Calculated properties

When the Ga-Ge pair (Ga_Al–Ge_Al) in w-AlN (charge 0, spin 1/2, about Cs symmetry, nucleus: Al with 4 N at 1.86 to 1.90 Å, 3.16 Å from the atom with the most spin, mean of 2 alike) is calculated with DFT-HSE06 (remark: this charge is never the stable one; rough, as it's sensitive to the k-mesh; the isotropic part lacks core polarization), the aluminum-27 A-tensor principal value closest to zero is 11.7 MHz, the aluminum-27 A-tensor principal value ranked second by magnitude is 12.2 MHz and the ²⁷Al principal hyperfine constant Aii (largest in magnitude) is 16.1 MHz.

We ran DD-PBE0 on HSE06 geometries on B on Si's site next to interstitial Na in alpha-quartz SiO2 (P3221) (charge -1, spin 1/2, about C1 symmetry, nucleus: Na with 6 O at 2.14 to 2.49 Å, part of the defect, 3.02 Å from the atom with the most spin) (remark: this charge is never the stable one; the isotropic part lacks core polarization) and found that its a_iso(²³Na) is 4.39 MHz and its ²³Na axial hyperfine parameter b (with A∥ = a + 2b) is 0.54 MHz.

When SiF₃-SiH₃ + HF₂⁻ + NH₄⁺ (aqueous Si–Si cleavage, Si cluster model) (3 extra explicit H2O, [preassociated etchant] = 1 M, associative mechanism) is calculated with DLPNO-CCSD(T)/CBS//B3LYP-D4 plus ωB97M-V/SMD solvation (remark: this method missed its lab check), the largest free energy barrier at 25 °C measured from the reactants or any preceding minimum is 66.5 kJ/mol and the log10 k (Eyring, per bond, k in s⁻¹, 25 °C, 1 M preassociated etchant) is 1.1.

We ran DFT-r2SCAN on a Zn atom (bonded to 5 O; 3.83 Å from the defect) at an O vacancy holding one H (charge +1; as H on metal; the missing O was bonded to 2 Ga and 1 Zn; nearest metals Ga at 1.8 Å, Zn at 2.1 Å, Ga at 2.8 Å, Zn at 2.9 Å and Ga at 3.2 Å) in amorphous gallium zinc oxide with an atomic Ga:Zn ratio of 1:1 (remark: not checked against measurements; a learned potential made the glass; without the cell's charged background, about 0.2 eV higher per unit of positive charge; with the core hole its sign may differ) and found that its Zn 1s XPS binding energy shift (initial-state approximation) referenced to the mean of all Zn sites in the defect-free film is -0.26 eV and its initial-state Zn 1s core-level binding energy shift relative to the same atom in the defect-free structure is -0.03 eV.

When the reaction Mn* + dmpe(g) → Mn(dmpe)* (dmpe = 1,2-bis(dimethylphosphino)ethane) at a top Mn atom (originally bonded to 5 Cl) on MnCl₂ surface with (101̄4) orientation (1.58 nm² surface cell) is calculated with ωB97M-V//r²SCAN+rVV10 (remark: not checked against measurements), the reaction energy of ligand uptake is -2.09 eV.

We ran binary-encounter-Bethe (BEB) theory on G0W0 levels//ωB97X-D3(BJ) on gaseous GaCl(NMe2) (name: chloro(dimethylamido)gallium) (remark: not checked against measurements) and found that its total cross section for ionization by electron impact at 10 eV is 0.315 Å², its total cross section for ionization by electron impact at 12 eV is 0.918 Å², its total cross section for ionization by electron impact at 15 eV is 2.64 Å², its total cross section for ionization by electron impact at 20 eV is 6.03 Å², its total cross section for ionization by electron impact at 30 eV is 10.7 Å² and its total cross section for ionization by electron impact at 50 eV is 14.3 Å².

We ran r²SCAN+rVV10 on the reaction Al* + 3 F* + 2 NH3(g) → Al vacancy + AlF3(NH3)2(g) at a top Al atom (originally bonded to 6 F) on α-AlF3(01-12) at its sixfold site (1.92 nm² cell) (remark: not checked against measurements) and found that its overall reaction energy per atom removed is 2.92 eV.

When an extra C atom in amorphous Ta75Si25 (in one cell, at the highest saddle of the easiest endless path, with nearby atoms Ta 2.02, Ta 2.05, Ta 2.11, Ta 2.30, Ta 2.33 Å away) is calculated with DFT-r2SCAN (remark: a learned potential made the glass), the C net atomic charge (Bader partitioning) is -1.71 e, the estimated partial volume per C atom is 8.7 Å³ and the maximum host-atom displacement d_max (found for tantalum) is 0.43 Å.

When the Si-vacancy pair (Si_Ga–V_P) in zinc-blende GaP (F4̄3m) (charge 0, atom: Ga with 3 P at 2.40 to 2.55 Å and 1 Ga at 2.77 Å, 1.9 Å from the defect) is calculated with DFT-r2SCAN (remark: the vacancy's electrons may be shared out unevenly), the ground-state partial charge on gallium from Bader analysis is 0.56 e and the Ga Bader charge variation ΔQ with respect to the perfect lattice is -0.24 e.

When an adlayer of Me-amd on Al/Cu-terminated η2-CuAl(001) (axes b < c < a) (1.48 nm² cell, Me-amd: N,N'-dimethylacetamidinate) is calculated with rev-vdW-DF2 (remark: the surface itself rearranges; at best metastable in rev-vdW-DF2; a forced packing, past saturation; may be far too high, as forms that rebuild the surface were set aside), the work function at an adsorbate density of 4.7 nm⁻² is 2.74 eV and the mean Bader charge per adsorbate at 4.7 per nm² is -0.87 e.

When a bilayer of MoSiGeN4 (N-Si-N-Mo-N-Ge-N from the bottom) on MoSi2N4 sliding from AbBcBbA BcCaCcB to AbBcBbA CaAbAaC stacking (site order bottom to top, uppercase = anion, coherently strained layers) is calculated with rev-vdW-DF2 (remark: not checked against measurements), the lattice parameter a is 2.928 Å, the change in the electrostatic potential offset (upper vacuum plateau minus lower) is -300.2 mV, the out-of-plane 2D switchable polarisation (magnitude of ΔPz/2) is 1.329 pC/m and the peak interlayer shear stress (out of AbBcBbA BcCaCcB stacking) is 485 MPa.

We ran PBEsol on HSE06 geometries on the Au-Li pair (Au_Si–Liᵢ) in diamond cubic Si (Fd3̄m) (charge state +1, total spin 3/2, approximate point group C3v) (remark: the ground state is unsure) and found that its N↑ − N↓ summed over all Au atoms is 0.37 electrons, its N↑ − N↓ summed over all Li atoms is 0.06 electrons and its N↑ − N↓ summed over all Si atoms is 2.57 electrons.

We ran DFT-r2SCAN on an O atom (neighbours Zn at 1.86 Å (which has 3 O), Zn at 1.95 Å (4 O), Zn at 2.02 Å (4 O), Zn at 2.12 Å (5 O); 2.69 Å from the defect) at an O vacancy (charge +2; the missing O was bonded to 1 In and 3 Zn; nearest metals Zn at 2.2 Å, Zn at 2.4 Å, Zn at 2.4 Å, In at 2.6 Å and Zn at 3.1 Å) in amorphous indium zinc oxide with an atomic In:Zn ratio of 1:3 (remark: such values missed their lab check; a learned potential made the glass) and found that its C_Q(¹⁷O) is 3.39 MHz and its quadrupolar asymmetry parameter ηQ is 0.76.

When the Ti-H pair (Ti_Hf–Hᵢ) in HfSiO₄ (I4₁/amd) (most stable configuration of each charge state) is calculated with DFT-HSE06 (remark: not checked against measurements), the relaxation volume ΔV_rel of the 0 charge state is 0.4 Å³.

We ran r²SCAN on HSE06 geometries on the Ca-Li pair (Ca_Ga–Liᵢ) in monoclinic Ga₂O₃ (charge +1, spin 1/2, on the Ga site with 6 O at a mean 2.00 Å, about C1 symmetry, nucleus: Ga with 6 O at 1.94 to 2.07 Å, 2.07 Å from the atom with the most spin) (remark: the isotropic part lacks core polarization; in a test radical the isotropic part was over 25% off the all-electron value) and found that its A_iso(⁶⁹Ga) is -44.0 MHz and its axial hyperfine coupling constant b of ⁶⁹Ga (with A∥ = a + 2b) is -0.55 MHz.

When the reaction Si3H8(g) → Si2H5* + SiH3* (dissociative adsorption) at the two atoms of one dimer (bare Ge and bare Ge) on otherwise chlorine-covered germanium (001)-(2×1) surface (2.56 nm² surface cell) is calculated with r²SCAN+rVV10 (remark: this method missed its lab check on barriers; one fragment hasn't reached its own site), the activation energy from the adsorbed state is 0.46 eV and the ΔE‡_overall, largest rise from any state to a subsequent one is 0.46 eV.

When one additional H atom incorporated in an amorphous W₃₆Si₁₄N₅₀ matrix (avg. over cells, w/o tunneling) is calculated with r²SCAN + harmonic transition-state theory (remark: not checked against measurements; a site's energy may be too low, if the glass itself settled; for H in metallic glasses such barriers are mostly above the measured ones; a learned potential made the glass; may be off by several orders of magnitude), the log10 diffusivity (m²/s, 25 °C) is -35.0, the log10 diffusivity (m²/s, 100 °C) is -29.2 and the log10 diffusivity (m²/s, 400 °C) is -18.9.

We ran r²SCAN-D4//ωB97X-D3(BJ) on the gas-phase protolysis Ni(CH2CHCH2)Cp + CH3CH2OH → Ni(CH2CHCH2)(CH3CH2O) + CpH (remark: the same calculation in ωB97M-V missed its lab check on activation energies; the saddle lies below the separated products) and found that its singlet TS enthalpy relative to isolated reactants (T = 298 K) is 65.4 kJ/mol.

When Mo(CH2CHCH2)Cp(CO)2 adsorbed on Mo(110) precovered with 9.1 CO per nm² (surface cell area 1.75 nm²) is calculated with rev-vdW-DF2 (remark: this method missed its lab check on clean surfaces), the adsorption energy, with more negative values meaning stronger binding is -2.99 eV.

When the O-vacancy pair (O_N–V_B) in c-BN (charge +1, spin 3/2, about C3v symmetry, nucleus: O with 3 B at 1.55 Å, part of the defect, 2.81 Å from the atom with the most spin) is calculated with r²SCAN on HSE06 geometries (remark: a state with opposed spins is lower; not HSE06's ground state; in a test radical the isotropic part was over 25% off the all-electron value), the ¹⁷O isotropic hyperfine coupling constant is -8.59 MHz and the ¹⁷O dipolar hyperfine coupling T (A∥ = a_iso + 2T) is -3.57 MHz.

When CH₃C(CH₂)NH₂ adsorbed on the (100) facet of NiAl with Al as the terminating layer is calculated with detailed balance with unit sticking on rev-vdW-DF2 (remark: this method missed its lab check on binding energies), the log10 of the rate constant for desorption in s⁻¹ at 200 °C is -8.2, the log10 of the rate constant for desorption in s⁻¹ at 300 °C is -3.5 and the log10 of the rate constant for desorption in s⁻¹ at 400 °C is -0.2.

When V at the Cu(111)/TaN(0001) coincidence interface with Ta-terminated WC-type TaN (one solute per 0.66 nm² of interface, lattice-matched at 4:3 surface cells with a 30° twist, mismatch strain of -0.6% and -0.6% taken up by TaN) is calculated with DFT-PBEsol (remark: the same calculation in r2SCAN missed its lab check; an idealized interface, with no sites tried inside the TaN; the conductor would break within itself first), the effect of solute on work of separation, per solute atom, Rice-Wang (positive = cohesion-enhancing, negative = embrittling), Cu-side fracture surface carrying the solute is 0.55 eV.

We ran PBE0-D3(BJ)//ωB97X-D3(BJ) on Hf(CH₃O)(OH)₃ + H₂O → Hf(OH)₄ + CH₃OH (gas-phase protonolysis) (remark: the same calculation in ωB97M-V missed its lab check on transition metals' reaction enthalpies) and found that its ΔrH(298 K) is 9.6 kJ/mol.

When a Sc-on-In substitution (Sc_In) in zinc-blende InP (most stable configuration of each charge state) is calculated with DFT-r2SCAN, the principal value of the isotropic elastic dipole tensor, P, for q = 0 (positive = expansive) is 0.5 eV.